formula  case  theory  remark  result
non-crystalline Ga-Zn oxide of metal composition Ga:Zn = 1:2  Zn atom (bonded to 4 O; 3.53 Å from the defect) at an O vacancy (charge +2; the missing O was bonded to 1 Ga and 2 Zn; nearest metals Zn at 1.7 Å, Ga at 2.6 Å, Zn at 3.1 Å, Zn at 3.2 Å and Ga at 3.3 Å)  HSE06 on r2SCAN geometries  such values missed their lab check; a learned potential made the glass  ⁶⁷Zn C_Q 27.2 MHz
non-crystalline Ga-Zn oxide of metal composition Ga:Zn = 1:1  Zn atom (neighbours O at 1.87, 1.92, 2.02 and 2.08 Å; nearest metal Zn at 2.69 Å; 2.59 Å from the defect) at interstitial H (charge +1; as a hydroxyl; nearest metals Zn at 2.3 Å, Zn at 2.4 Å, Zn at 2.4 Å, Zn at 2.6 Å and Ga at 3.6 Å)  HSE06 on r2SCAN geometries  such values missed their lab check; a learned potential made the glass  ⁶⁷Zn C_Q 20.7 MHz; quadrupolar asymmetry parameter ηQ 0.80
non-crystalline Ga-Zn oxide of metal composition Ga:Zn = 1:5  Zn atom (bonded to 4 O; 3.88 Å from the defect) at an O vacancy holding one H (charge +1; as H on metal; the missing O was bonded to 1 Ga and 2 Zn; nearest metals Ga at 1.7 Å, Zn at 1.9 Å, Zn at 2.1 Å, Ga at 3.2 Å and Zn at 3.2 Å)  r2SCAN  such values missed their lab check; a learned potential made the glass; the sign means little, as η is near 1  ⁶⁷Zn C_Q 18.0 MHz; quadrupolar asymmetry parameter ηQ 0.92
amorphous In-Zn oxide (In:Zn = 1:3)  Zn atom (bonded to 4 O; 3.55 Å from the defect) (the higher in coupling of 2 such) at interstitial H (charge -1; as H on metal; nearest metals Zn at 1.6 Å, In at 1.9 Å, Zn at 2.7 Å, Zn at 3.0 Å and Zn at 3.1 Å)  HSE06 on r2SCAN geometries  such values missed their lab check; a learned potential made the glass; usually not the lowest form at this charge  ⁶⁷Zn C_Q 27.7 MHz
non-crystalline In-Zn oxide of metal composition In:Zn = 1:5  Zn atom (bonded to 4 O; 3.52 Å from the defect) at an O vacancy with one H 2.7 Å away (charge -1; as H on metal; the missing O was bonded to 4 Zn; the metals nearest to the vacant site are Zn at 1.6 Å, Zn at 1.7 Å, Zn at 1.7 Å, Zn at 2.8 Å and Zn at 3.1 Å)  r2SCAN  such values missed their lab check; a learned potential made the glass; metals trap two of the electrons, and in HSE06 such forms are almost never as stable as charge +1  ⁶⁷Zn C_Q 16.9 MHz; quadrupolar asymmetry parameter ηQ 0.46
non-crystalline In-Zn oxide of metal composition In:Zn = 1:1  Zn atom (bonded to 4 O; 3.16 Å from the defect) at an O vacancy with one H 3.6 Å away (charge -1; as H on metal; the missing O was bonded to 1 In and 3 Zn; the metals nearest to the vacant site are In at 2.0 Å, Zn at 2.1 Å, In at 2.4 Å, In at 2.6 Å and Zn at 3.1 Å)  LAK on r2SCAN geometries  such values missed their lab check; a learned potential made the glass; it may ionize in a larger cell; metals trap two of the electrons, and in HSE06 such forms are almost never as stable as charge +1  ⁶⁷Zn C_Q 17.7 MHz
non-crystalline In-Zn oxide of metal composition In:Zn = 2:1  Zn atom (bonded to 4 O; 3.81 Å from the defect) at an O vacancy (charge +2; the missing O was bonded to 3 In and 1 Zn; nearest metals In at 2.0 Å, Zn at 2.4 Å, In at 2.5 Å, In at 2.6 Å and Zn at 3.2 Å)  r2SCAN  such values missed their lab check; a learned potential made the glass  ⁶⁷Zn C_Q -20.8 MHz; quadrupolar asymmetry parameter ηQ 0.58
amorphous InGaZnO₄ quenched at 3 K/ps  Zn atom (bonded to 4 O; 2.74 Å from the defect) at interstitial H (charge +1; as a hydroxyl; nearest metals In at 2.6 Å, In at 2.6 Å, In at 2.6 Å, Zn at 2.7 Å and Zn at 3.0 Å)  HSE06 on r2SCAN geometries  such values missed their lab check; a learned potential made the glass  ⁶⁷Zn C_Q 19.4 MHz
amorphous InGaZnO_x (In/Ga/Zn molar ratio 1/3/6)  Zn atom (bonded to 4 O at 1.95 to 2.01 Å), non-defective cell, melt-quench realization 6  r2SCAN  such values missed their lab check; a learned potential made the glass  ⁶⁷Zn C_Q -10.0 MHz; quadrupolar asymmetry parameter ηQ 0.62
non-crystalline In-Zn oxide of metal composition In:Zn = 1:2  Zn atom (bonded to 3 O; to 4 O without the defect; 3.49 Å from the defect) at interstitial H (charge -1; as a hydroxyl; nearest metals Zn at 2.4 Å, Zn at 2.5 Å, Zn at 2.5 Å, Zn at 2.5 Å and In at 3.1 Å)  r2SCAN  such values missed their lab check; a learned potential made the glass; it may ionize in a larger cell; metals trap two of the electrons, and in HSE06 such forms are almost never as stable as charge +1; includes a lasting rearrangement of the glass  ⁶⁷Zn C_Q -20.1 MHz; quadrupolar asymmetry parameter ηQ 0.35
amorphous InGaZnO_x (In/Ga/Zn molar ratio 2/1/3)  Zn atom (bonded to 4 O at 1.95 to 2.05 Å), non-defective cell, melt-quench realization 5  HSE06 on r2SCAN geometries  such values missed their lab check; a learned potential made the glass  ⁶⁷Zn C_Q 22.1 MHz
amorphous In-Ga-Zn oxide (In:Ga:Zn = 5:1:6)  Zn atom (bonded to 4 O at 1.90 to 2.06 Å), defect-free, quenched sample 5  r2SCAN  such values missed their lab check; a learned potential made the glass  ⁶⁷Zn C_Q 19.3 MHz; quadrupolar asymmetry parameter ηQ 0.62
amorphous In-Ga-Zn oxide (In:Ga:Zn = 1:3:2)  Zn atom (bonded to 4 O; 2.66 Å from the defect) at interstitial H (charge -1; as a hydroxyl; nearest metals Zn at 2.7 Å, Ga at 2.7 Å, Ga at 2.9 Å, In at 2.9 Å and Ga at 3.2 Å)  LAK on r2SCAN geometries  such values missed their lab check; a learned potential made the glass; metals trap two of the electrons, and in HSE06 such forms are almost never as stable as charge +1  ⁶⁷Zn C_Q -15.8 MHz
non-crystalline Ga-Zn oxide of metal composition Ga:Zn = 2:1  Zn atom (bonded to 4 O; 4.00 Å from the defect) at interstitial H (charge +1; as a hydroxyl; nearest metals Zn at 2.4 Å, Ga at 2.4 Å, Ga at 2.5 Å, Zn at 2.6 Å and Ga at 2.7 Å)  HSE06 on r2SCAN geometries  such values missed their lab check; a learned potential made the glass  ⁶⁷Zn C_Q 17.6 MHz
non-crystalline In-Zn oxide of metal composition In:Zn = 5:1  Zn atom (bonded to 5 O; 3.18 Å from the defect) at an O vacancy (charge +2; the missing O was bonded to 3 In and 1 Zn; nearest metals Zn at 1.3 Å, In at 2.3 Å, In at 2.4 Å, In at 2.9 Å and Zn at 3.2 Å)  r2SCAN  such values missed their lab check; a learned potential made the glass; includes a lasting rearrangement of the glass  ⁶⁷Zn C_Q 13.2 MHz; quadrupolar asymmetry parameter ηQ 0.64
amorphous InGaZnO_x (In/Ga/Zn molar ratio 4/1/1)  Zn atom (neighbours O at 1.97, 2.09, 2.12 and 2.21 Å; H at 1.64 Å; nearest metal In at 2.79 Å; 1.64 Å from the defect) at interstitial H (charge -1; as H on metal; nearest metals Zn at 1.6 Å, In at 1.9 Å, Ga at 2.8 Å, In at 2.9 Å and Ga at 3.0 Å)  LAK on r2SCAN geometries  such values missed their lab check; a learned potential made the glass; usually not the lowest form at this charge; includes a lasting rearrangement of the glass  ⁶⁷Zn C_Q 30.1 MHz; quadrupolar asymmetry parameter ηQ 0.84